1. Cd3Hg2STe4 (R3m, No. 160): PET-OMat-S (machine-learned potential) elastic constant C44 12.25 GPa, Poisson's ratio (Hill average) 0.330, longitudinal speed of sound in a polycrystal 2.976 km/s, transverse speed of sound in a polycrystal 1.499 km/s, elastic Debye temperature 153.8 K
2. ThFe4P12 (Im-3), neutral Fe-on-P antisite, 34-atom cell, from the pure elements: TM (remark: doubtful: it includes the strain energy of another functional's geometry) defect formation energy 3.05 eV
3. La2Rh5B4 (Fmmm, No. 69), Rh-site Pt (site 1 of 3), 1/15 substitution: DFT (PBEsol) density of states within about 0.4 eV of the Fermi level 0.385 states/eV per atom
4. InAl2As3 (Cmc2_1, No. 36), (100) slab, 12.3-Å-thick slab: hybrid DFT (HSE06) electron affinity 3.71 eV
5. Ti2TaW2N5 (P3m1, No. 156), neutral antisite Ta on the W sublattice (site 2 of 2), 40-atom supercell, elemental reference states: DFT (r2SCAN) defect formation energy -2.37 eV
6. Y2Ru2BSi2 (C2/m, No. 12), B-site Cl, 1/4 substitution: DFT (r2SCAN) lattice constant a 10.89 Å, lattice constant b 4.138 Å, lattice constant c 6.923 Å, mean distance from the doped site to its 2 nearest neighbours 2.245 Å, change in volume per atom 1.808 %
7. CdHfF6 (Fm-3m, No. 225), (001) slab, 4.2-Å-thick slab: hybrid DFT (HSE06) calculated band gap 6.35 eV
8. pyrite PdN2 (Pa-3), (110) surface, 6.9 Å film: DFT (PBEsol) (remark: doubtful: a label or description may not fit the structure that was computed) work function 4.83 eV
9. In7As5Sb2 (I-4m2, No. 119), In-site Sn (site 4 of 4), 1/14 substitution: DFT (PBEsol) substitution energy 0.71 eV
10. InAl2N3 (Imm2, No. 44): PET-OMat-S (machine-learned potential) energy of formation -0.92 eV per atom
11. RhSn4 (Ccce, No. 68), (110) slab, 11.1-Å-thick slab: DFT (r2SCAN) density of states within about 0.2 eV of the Fermi level 0.374 states/eV per atom
12. NiAu2 (C2/m, No. 12), (001) slab, 20.1-Å-thick slab: DFT (r2SCAN) (remark: doubtful: it includes the strain energy of another functional's geometry) surface energy 1.03 J/m²